compound, space group, case, functional, result
Ge9Si8, R-3m, -, hybrid DFT (HSE06), calculated band gap 1.59 eV
TcDyNa2O6, "P2_1/c, monoclinic", -, DFT (r2SCAN), shear modulus 61 GPa; E 152 GPa
Ba2SiTe2S2, "P2_1/m, monoclinic", -, "r2SCAN+rVV10, without spin-orbit coupling, over all directions", electron effective mass m* 0.58 m₀
SrGa2Se4, Cccm, -, r2SCAN+rVV10, atomic volume 26.5 Å³ per atom
Sn2Ti2Y2KRbO12, "P2_1, monoclinic", -, hybrid DFT (HSE06), calculated band gap 4.03 eV
Rb2LiVO4, Cmc21, -, DFT (r2SCAN), shear modulus 9.5 GPa; E 26.4 GPa
AsTe3, "P321, trigonal", -, r2SCAN+rVV10, atomic volume 42.1 Å³ per atom
lithium orthoniobate, "Pmn2_1, orthorhombic", -, DFT (r2SCAN), shear modulus 31 GPa; E 79 GPa
AcSCl, Pnma, (201) surface, r2SCAN+rVV10, specific surface energy 0.50 J m-2
RbNaCa2I6, P-31m, -, r2SCAN+rVV10, shear modulus 6 GPa; E 15 GPa
Zn2SbB3O9, "P-3c1, trigonal", -, r2SCAN+rVV10, energy separation to the next conduction band at the CBM 0.11 eV; smallest energy separation to the next band among states near the valence band maximum 0.00 eV; smallest principal effective mass of holes 1.52 m₀; effective hole mass m_h* along the direction of largest mass 35.02 m₀; splitting between the spin-up and spin-down valence band maxima 0.00 eV; VB1–VB2 splitting at the VBM 0.03 eV
WTeS, Pnnm, -, DD-RSH-CAM with spin-orbit coupling, calculated band gap 1.00 eV